Simulation summary

RPBE run on Al on the Ni sublattice at the coincidence-matched interface of Si-terminated NiSi2(111) and N-terminated TiN(111), solute coverage 1 atom per 0.88 nm², 7:12 coincidence cell, 10.9° rotation, TiN strained -2.8% and -2.8% (remark: not checked against measurements; an idealized interface, with no sites tried inside the TiN) finished: E_seg at the most stable segregation site, relative to a substitutional site in bulk NiSi2 (negative if bound) = -1.47 eV